DFT results

1. Si7C (space group I-42m), neutral Si vacancy (site 2 of 3), 32-atom cell, Si-rich: SOGGA E<sub>f</sub> 3.24 eV
2. Zr<sub>3</sub>Hf<sub>4</sub>N<sub>7</sub> (space group C2/m, No. 12), neutral Zr antisite on the Hf site (Zr<sub>Hf</sub>) (site 2 of 2), 42-atom cell, chemical potentials of the pure elements: PET-OMAD-S (machine-learned potential) E<sub>f</sub> -0.03 eV
3. Hf<sub>4</sub>SiC<sub>2</sub> (space group P2<sub>1</sub>/m, No. 11), neutral Hf monovacancy (V<sub>Hf</sub>) (16-fold site), 28-atom cell, chemical potentials of the pure elements: MACE-MPA-0 (machine-learned potential) E<sub>f</sub> 3.95 eV
4. Ca2Ag4Al5 (space group Fmmm), neutral Ca interstitial, 33-atom cell, from the pure elements: LDA (remark: doubtful: it includes the strain energy of another functional's geometry) E<sub>f</sub> 0.00 eV
5. ordered Ta<sub>0.5</sub>Nb<sub>0.5</sub>C (space group P-1, No. 2), neutral C monovacancy (V<sub>C</sub>) (site 5 of 5), 32-atom cell, chemical potentials of the pure elements: optB88-vdW (remark: doubtful: it includes the strain energy of another functional's geometry) E<sub>f</sub> 0.50 eV
6. Sn<sub>3</sub>Pb<sub>4</sub>S<sub>7</sub> (space group Imm2, No. 44), neutral Pb monovacancy (V<sub>Pb</sub>) (site 3 of 4), 28-atom cell, chemical potentials of the pure elements: PET-OMat-S (machine-learned potential) E<sub>f</sub> 1.45 eV
7. Sr2NiCuSb2 (space group P-6m2), neutral Sb vacancy (next to 3 Cu), 24-atom cell, from the pure elements: r2SCAN (remark: doubtful) E<sub>f</sub> 3.52 eV
8. Fe<sub>3</sub>LaBa<sub>2</sub>O<sub>9</sub> (space group P-3m1, No. 164), neutral O monovacancy (V<sub>O</sub>) (site 2 of 2), 45-atom cell, chemical potentials of the pure elements: HSE06 (remark: doubtful: it includes the strain energy of another functional's geometry) E<sub>f</sub> 0.22 eV
9. Co<sub>6</sub>Sc<sub>2</sub>B (space group Fm-3m, No. 225), neutral Sc monovacancy (V<sub>Sc</sub>), 36-atom cell, chemical potentials of the pure elements: r2SCAN+rVV10 (remark: doubtful: the cells may be in different spin or electronic states, so their differences needn't come from the stated change) E<sub>f</sub> 1.28 eV
10. Ga<sub>3</sub>Y<sub>5</sub> (space group C2/m, No. 12), neutral Y monovacancy (V<sub>Y</sub>) (site 4 of 4), Y-rich case, periodic cell with 32 atoms: r2SCAN E<sub>f</sub> 2.78 eV
11. TiSnS4 (space group P2221), neutral S-on-Sn antisite, 24-atom cell, from the pure elements: AM05 (remark: doubtful: it includes the strain energy of another functional's geometry) E<sub>f</sub> 1.56 eV
12. CaLaZn (space group I4mm), neutral La-on-Ca antisite, 27-atom cell, from the pure elements: PET-OMat-S (machine-learned potential) E<sub>f</sub> -0.05 eV
13. TiWN2 (space group P3m1), neutral Ti-on-W antisite (site 1 of 2), 32-atom cell, from the pure elements: HSE06 (remark: doubtful: it includes the strain energy of another functional's geometry) E<sub>f</sub> -2.54 eV
14. W2MoGe2Si4 (space group I4mm), neutral W-on-Mo antisite, 36-atom cell, from the pure elements: r2SCAN+SOC (remark: doubtful: it includes the strain energy of another functional's geometry) E<sub>f</sub> 0.63 eV
15. Pd<sub>2</sub>PtRu<sub>3</sub>Si<sub>3</sub> (space group Pm, No. 6), neutral Ru antisite on the Si site (Ru<sub>Si</sub>) (site 3 of 3), 36-atom cell, chemical potentials of the pure elements: OFR2 (remark: doubtful: it includes the strain energy of another functional's geometry) E<sub>f</sub> 2.85 eV
16. ZnSrB<sub>2</sub>O<sub>5</sub> (space group C2, No. 5), neutral B self-interstitial (B<sub>i</sub>), 27-atom cell, chemical potentials of the pure elements: TM (remark: doubtful: it includes the strain energy of another functional's geometry) E<sub>f</sub> 3.17 eV